According to r²SCAN, Dy2MgGe2 (P4/mbm) has a shear modulus μ of 62.6 GPa, a Young's modulus of 149 GPa, a ν of 0.19, a crystal density of 7.42 g/cm3, a bulk modulus of 79.8 GPa and a universal elastic anisotropy index of 0.38.

At the r²SCAN+rVV10 level, KTlAsSe3 (Pmmn) shows a reflectance dip wavelength of 690 nm and a dip reflectivity R_dip of 20 %.

According to r²SCAN, Hf2AlB6 (P6/mmm) has a colour parameter L* of 74, a CIELAB a* of -1, a CIE b* of 5 and a metric chroma C*ab of 5.

At the r²SCAN level, Ca2GeN (Cmcm) shows a real relative permittivity (n² − k²) at 633 nm of 4.3 and a dielectric loss factor ε″ at 633 nm wavelength of 6.5.